Simulation summary

hybrid DFT (HSE06) gives the point defect V(Sr) (q = 0) in Sr2Pt4Ga3Bi (C222) (30-atom supercell, referenced to the pure elements) (remark: doubtful: it includes the strain energy of another functional's geometry) a formation energy of 3.66 eV.